| Formula | Theory | Result |
|---|---|---|
| I adatom on free-standing monolayer 2H-WS<sub>2</sub> | dielectric-dependent range-separated hybrid r²SCAN | most stable charge with Fermi level in mid gap 0.00 e; highest stable charge 1 e; lowest stable charge -1 e |
| Bi adsorbed on free-standing single-layer GaSe | r²SCAN+rVV10 | most stable charge with Fermi level in mid gap 0.00 e |
| Nb substituting for Mo adjacent to V_Se in free-standing monolayer 2H-MoSe<sub>2</sub> | dielectric-dependent range-separated hybrid r²SCAN | most stable charge with Fermi level in mid gap -1 e; highest stable charge 0.00 e; lowest stable charge -1 e |
| intralayer Se interstitial in freestanding monolayer 2H-WSe<sub>2</sub> under 2% biaxial tensile strain | DFT-HSE06 | most stable charge with Fermi level in mid gap 0.00 e; highest stable charge 1 e; lowest stable charge 0.00 e |